compound & system & functional & remark & (+4/+2) CTL above the VBM [eV] \\
\hline
excess Pb atom in non-crystalline Al$_{2}$O$_{3}$ & most stable site in each amorphous cell, cell-averaged & HSE06 on r2SCAN geometries & not checked against measurements; a learned potential made the glass & 0.40 \\